Q: What does HSE06 hybrid DFT give for the Sn-vacancy pair (SnIn–VIn) in IGZO (No. 10) (Ga and Zn ordered in rows, charge -1, spin 1/2, on the In site with 6 O at a mean 2.19 Å and the In site with 6 O at a mean 2.19 Å, about C1 symmetry, nucleus: Zn with 5 O at 1.97 to 2.20 Å, 2.02 Å from the atom with the most spin)?
A: The CQ(⁶⁷Zn) is -7.90 MHz, the nuclear quadrupole coupling asymmetry η is 0.49, the atomic spin population (Voronoi partitioning) is 0.006 electrons, the s-projected spin magnetization within the atom's PAW sphere is -0.004 electrons, the spin-up minus spin-down p occupation in the atom's PAW sphere is -0.004 electrons and the d-orbital spin population in the atom's PAW sphere is 0.014 electrons.

Task: estimate the HSE06 hybrid DFT result for Al incorporated on the C sublattice (AlC) in 4H-silicon carbide (minimum-energy configuration at every charge state) (remark: the same atoms are lower as another defect; its two charges lie on unlike sites or axes; it may have changed its form; not checked against measurements).
Answer: (0/-1) charge transition level above the VBM at -1% strain under uniaxial stress along [100], most favorable defect orientation 1.918 eV

Q: What does LAK give for RuLaGe (No. 129) (r2SCAN-relaxed structure)?
A: The areal ballistic conductance for transport normal to the (001) plane is 0.490 ×10¹⁵ S/m², the areal ballistic conductance for transport normal to the (100) plane is 0.418 ×10¹⁵ S/m², the areal ballistic conductance for transport normal to the (110) plane is 0.429 ×10¹⁵ S/m², the areal ballistic conductance for transport normal to the (101) plane is 0.469 ×10¹⁵ S/m² and the areal ballistic conductance for transport normal to the (111) plane is 0.452 ×10¹⁵ S/m².

Q: What does rev-vdW-DF2 give for CH₂C(CH)O on Cu(111) (remark: this method missed its lab check)?
A: The formation energy taking CH₄(g), H₂O(g) and H₂(g) as reference states is 4.87 eV.

Task: estimate the LC-ωPBE-D3(BJ)/SMD//B3LYP-D4 with no outer waters and a literature proton hydration energy result for SbCl(OH)₂(aq) + H₂O = SbCl(OH)₃⁻ + H⁺ (remark: the same calculation in ωB97M-V/SMD missed its lab check; the method's mean absolute error on like measurements is 4.1 log units).
Answer: −log Ka at 25 °C 7.4

Q: What does r2SCAN ΔSCF on r2SCAN+rVV10 geometries give for a surface N atom (bonded to 2 H and Si, and to Hf of the adsorbate; donating an H bond to N; 0.1 Å above the adsorbate-free surface's top heavy atom; one of 3 alike) beside the adsorbed product of the step N-H* + Hf(OMe)4 → N-Hf(OMe)3* + MeOH on Si₃N₄(0001) (β phase, NH₂: 6.0 nm⁻², NH: 6.0 nm⁻²) (at a coverage of 0.67/nm²) (remark: its lab check passed, but had no case like this; the product may have lower forms)?
A: The N 1s binding energy (referenced to the vacuum level of the adsorbate-free surface, calibrated to one measured line) is 402.22 eV, the ΔBE(N 1s) vs. the substrate peak is 1.80 eV, the N 1s XPS shift due to initial-state effects, measured from the substrate's own peak is 1.04 eV and the final-state component of the N 1s CLS (referenced to the substrate line) is 0.76 eV.

Task: estimate the transition-state theory on rev-vdW-DF2//r2SCAN+rVV10 result for the reaction Hf(NMe2)4 → Hf(NMe2)3* + NMe2* (Hf(NMe2)4 = tetrakis(dimethylamido)hafnium) at a full inhibitor layer of ethanol (bound by EtOH + OH* → C2H5O* + H2O; 3.4 per nm²), less one molecule per cell, on Mo native oxide, modeled as a-MoO₃ with 4.1 OH/nm² (surface cell area 1.46 nm², p = 10 Pa) (remark: not checked against measurements; a structure isn't fully relaxed; from a constrained structure, not a true saddle; its electronic state is in doubt; one patch of a glass that a learned potential made; other bonds change too; the product can fall back, so it assumes a further step that takes 1 s; with estimated vibrations).
Answer: lg(r_net / s⁻¹) per site, competing pathways excluded, T = 150 °C 1.4, lg(r_net / s⁻¹) per site, competing pathways excluded, T = 250 °C 0.7 and lg(r_net / s⁻¹) per site, competing pathways excluded, T = 350 °C -1.8

Task: estimate the DFT (PBEsol) result for ZrO₂ + 3.12 at.% Mn (cation basis), orthorhombic Pbca, antipolar, with 1.56% of O sites empty to balance the dopant charge (stress-free, Zr₃₁MnO₆₃ SQS supercell, one configuration) (remark: not checked against measurements).
Answer: short lattice constant of the pseudocubic cell 5.020 Å, second-longest pseudocubic lattice parameter 5.083 Å and largest of the three pseudocubic cell lengths 5.243 Å

Q: What does DD-RSH-CAM give for interstitial Cr in wurtzite InN (P63mc) (remark: this charge state isn't settled)?
A: The distance between Cr and its nearest neighbor N in the +3 charge state is 1.95 Å and the distance between Cr and its nearest neighbor N in the +2 charge state is 2.06 Å.

Q: What does transition-state theory on r2SCAN+rVV10 give for the reaction C2H5O* + H* → EtOH at a full inhibitor layer of ethanol (bound by EtOH + OH* → C2H5O* + H2O; 5.9 per nm²) on OH-terminated amorphous HfO₂ (6.7 OH nm⁻²) (1.19 nm² periodic slab model) (remark: this method missed its lab check on layers' densities and losses; one patch of a glass that a learned potential made)?
A: The Arrhenius activation energy for the forward reaction (250 °C) is 0.48 eV, the forward log10 A (A in s⁻¹, 250 °C) is 13.7, the 250 °C rate constant in the forward direction, as log10(k/s⁻¹) is 9.0, the decadic logarithm of the reverse reaction rate constant, k in s⁻¹, at 250 °C is 10.3, the Arrhenius desorption energy E_des of the gaseous product, T = 250 °C is 0.83 eV and the base-10 logarithm of the Arrhenius A factor for release of the gaseous product from the surface, in s⁻¹, at 250 °C is 17.3.

Task: estimate the r2SCAN + Landauer transport result for the Σ3 (44-5)‖(-2-27)[1-10] asymmetric tilt grain boundary in CsCl-type RuAl (remark: this method missed its lab check on pure metals' clean boundaries).
Answer: AR 1.57 fΩ m², electron reflection coefficient R (mean), (44-5) side incidence 68.8 %, electron reflection coefficient R (mean), (-2-27) side incidence 67.2 % and conductance per area from the Landauer formula 0.4337 ×10¹⁵ S/m²

Q: What does optB88-vdW//rev-vdW-DF2 give for the reaction Ru(C2H5)Cp(CO)* → Ru(C2H5)(Cp)* + CO* on Ru(0001) (remark: the same calculation in rev-vdW-DF2 missed its lab check)?
A: The forward barrier Ea,fwd, referenced to the adsorbed reactant is 0.12 eV.

Task: estimate the r2SCAN+rVV10 result for the reaction PH3(g) → PH2* + H* (dissociative adsorption; PH2 goes to the Ga atom and H to the P atom) at two bonded surface atoms (bare Ga and bare P) on adsorbate-free GaP(110) (computational cell spanning 1.25 nm^2) (remark: this method missed its lab check on barriers).
Answer: forward barrier from the adsorbed state 1.26 eV, transition state energy ETS referenced to the non-interacting reactants 0.38 eV and reverse barrier 1.24 eV

Q: What does r2SCAN+rVV10 give for hexagonal wurtzite GaN ((0001) film, biaxial in-plane strain of +3%)?
A: The volumetric mass density is 5.881 g/cm3, the effective frequency of polar phonons polarized perpendicular to c is 511 1/cm and the effective polar phonon frequency along the c axis is 511 1/cm.

Q: What does HSE06 hybrid DFT give for W3CoB3 (Cmcm) (r2SCAN structure, axes a < b < c)?
A: The (ρ₀λ)_a, constant mean free path is 20.4 ×10⁻¹⁶ Ω m², the ρ₀λ product along b (constant mean free path approximation) is 28.5 ×10⁻¹⁶ Ω m², the ρ₀λ product along c (constant mean free path approximation) is 14.7 ×10⁻¹⁶ Ω m² and the ρλ (constant λ, from direction-averaged σ) is 19.7 ×10⁻¹⁶ Ω m².

Task: estimate the collision-limit rate theory on PW6B95-D3(BJ)//ωB97X-D3(BJ) result for the ligand redistribution NbF₅(g) + Al(CH₃)₂Cl(g) → NbClF₄(g) + Al(CH₃)₂F(g) (remark: not checked against measurements; no saddle was found, and the real rate may be far lower; the pair may be trapped as a complex).
Answer: upper-bound log₁₀[k∞(100 °C)/(cm³ molec⁻¹ s⁻¹)] -9.7, upper-bound log₁₀[k∞(200 °C)/(cm³ molec⁻¹ s⁻¹)] -9.7, upper-bound log₁₀[k∞(300 °C)/(cm³ molec⁻¹ s⁻¹)] -9.6 and upper-bound log₁₀[k∞(400 °C)/(cm³ molec⁻¹ s⁻¹)] -9.6

Task: estimate the rev-vdW-DF2 result for the dissociation of adsorbed Si₂H₆ into adsorbed SiH₃SiH₂ and H on Mo-covered, Si-terminated tetragonal MoSi₂(112) (19.4 Mo nm⁻²) (periodic surface cell of 1.24 square nanometres) (remark: this method missed its lab check on clean surfaces' barriers; the surface itself rearranges; the layer rearranges into a lower form than its reference; only an estimate, as no saddle converged; it binds differently on the clean surface).
Answer: change in apparent activation energy relative to the clean surface, both measured from the gas phase -3.28 eV

Task: estimate the PBEsol ΔSCF on r2SCAN+rVV10 geometries result for an Al atom (bonded to 4 Mo of the surface) of the adsorbed product of the step AlMe* → Al* + Me* (earlier: AlMe3 monomer dissociates at its bond to Me, then the fragment gives Me to the face) on pristine molybdenum (110) substrate (at a coverage of 0.89/nm²) (remark: not checked against measurements; the product may have lower forms).
Answer: core-level Al 2p3/2 binding-energy shift (relative to Al bonded to 3 C in gaseous AlMe3, after adding the adsorbate-free surface's work function) -2.62 eV

Task: estimate the rev-vdW-DF2 result for SiCl4 adsorbed on Rh(211).
Answer: shortest Cl-Rh distance (adsorbate Cl, surface Rh) 2.50 Å and r_max(Cl–Si), adsorbate-internal bonds 2.08 Å

Q: What does RPBE give for a 2-atom W cluster on bare NiSi(010), in the setting Pnma, whose b is the shortest axis (lowest form found, including any reaction with the surface) (remark: the same calculation in r2SCAN+rVV10 missed its lab check; may include a change of the surface itself; it reacts with the surface, and a lower structure may well be missing; the thin slab distorts; the surface is metastable, as it has a lower form)?
A: The energy gain per atom on clustering of isolated adatoms (positive if clustering is favourable) is 0.26 eV, the ΔE per atom relative to bulk metal is 1.07 eV and the binding energy per atom relative to free atoms (positive = bound) is 6.59 eV.

Task: estimate the LAK on r2SCAN geometries result for an O atom (bonded to 1 In and 2 Ga at 1.84 to 2.11 Å) in amorphous In-Ga-O with In:Ga = 1:1 (defect-free, melt-quenched sample 4) (remark: such values missed their lab check; a learned potential made the glass).
Answer: oxygen-17 quadrupolar coupling C_Q 6.37 MHz

Task: estimate the ωB97M-V//ωB97X-D3(BJ) result for the gas-phase dissociation HfCp2H⁺ → HfCp2⁺ + H (remark: not checked against measurements).
Answer: reaction energy for dissociation at 0 K 3.03 eV

Q: What does r2SCAN-D4/SMD//B3LYP-D4 give for water-mediated Ge–F bond cleavage in aqueous [GeF₄–F]⁻ (associative mechanism, in pure water, 3 extra water molecules treated explicitly) (remark: this method missed its lab check; in ωB97M-V/SMD it lies below a neighboring minimum, so is no barrier from that side)?
A: The Gibbs free energy of the second transition state (H transfer) relative to the separated reactants at 25 °C is -32.3 kJ/mol.

Q: What does HSE06 (relaxed in HSE06) give for O-site F in amorphous In-Ga mixed oxide ([In]:[Ga] = 1:5) (O site, d(Ga–O) = 1.84, 1.84, 1.92 Å in the defect-free cell, EF = E_CBM, chemical potentials from ½F₂ and ½O₂) (remark: a learned potential made the glass; not checked against measurements; one site in one model)?
A: The E_form, charge state +1 is 0.78 eV and the E_form, charge state -1 is 1.10 eV.